Within r2SCAN+rVV10, WVS4 in #35 is found to have a density of states within about 0.4 eV of the Fermi energy of 0.436 states/eV per atom.
Ca2PdIrIn in #47 (1/1 SL) was studied in PET-OMAD-S (machine-learned potential), where its bulk modulus B_0 equals 76 GPa.
TaWRu4In2 in #166 (1/1 SL) was studied in GGA-PBEsol, where its formation energy equals -0.08 eV atom⁻¹.
Ir2Pb3 in #164 was studied in r²SCAN, where its atomic volume equals 22.4 Å³/atom.